Computed values

r²SCAN on HSE06 geometries predicts that a complex of an Y-for-Al substitution and a N vacancy defect in wurtzite AlN (P6₃mc, #186) (charge -2, spin 1/2, about Cs symmetry, nucleus: Al with 4 N at 1.86 to 1.90 Å, 5.3 Å from the atom with the most spin, mean of 2 alike) (remark: the isotropic part lacks core polarization) has a ²⁷Al isotropic hyperfine coupling constant of 38.7 MHz and a b(²⁷Al) = (A∥ − A_iso)/2 of 2.24 MHz.
PBEsol on HSE06 geometries gives a complex of a Hf-for-Al substitution and a Mg-for-Al substitution in theta-Al₂O₃ (charge +1, spin 1/2, on the Al site with 6 O at a mean 1.93 Å and the Al site with 6 O at a mean 1.93 Å, about C1 symmetry, nucleus: Al with 4 O at 1.73 to 1.83 Å, 1.83 Å from the atom with the most spin) (remark: HSE06, which gave the structure, may spread the hole too far; the isotropic part lacks core polarization) a ²⁷Al isotropic hyperfine coupling constant of -14.0 MHz and a b(²⁷Al) = (A∥ − A_iso)/2 of 0.61 MHz.